Computed values

Within PBE, ScB$_2$N$_3$ (No. 12) is found to have a theoretical electronic band gap of 0.00 eV. A neutral missing Se atom (site 1 of 3) in NbWSSe$_3$ (No. 156) (24 atoms/cell) was studied in rev-vdW-DF2 (remark: doubtful), where its electronic DOS in a window of about ±0.4 eV centered on the Fermi energy equals 0.269 states/eV per atom. Within PET-OMat-S+D3(BJ) (machine-learned potential), Br substituting for S in Ga4TeSe2S (P3m1) (1 in 4) is found to have a substitutional energy of 0.48 eV. Within PET-MAD-S 1.6 (machine-learned potential), PbCd$_4$Se$_5$ (No. 44) is found to have a formation energy of -0.68 eV/atom. Within PBEsol, SnGe$_3$Si$_8$ (No. 1) (remark: doubtful) is found to have a conduction-band effective mass of 0.26 m₀. A thin film exposing the (10-10) face of BaTaS$_3$ (approx. thickness 12 Å, Te instead of the outermost S) was studied in LDA+SOC (remark: doubtful), where its electronic DOS in a window of about ±0.2 eV centered on the Fermi energy equals 0.344 states/eV per atom. Within LDA, SnPbGe$_2$ (No. 31) (remark: doubtful) is found to have an electronic DOS in a window of about ±0.2 eV centered on the Fermi energy of 0.096 states/eV per atom. The (001) surface of Ta3Ge2Si4 (C222) (19.9 Å film) was studied in LDA, where its WF equals 4.47 eV.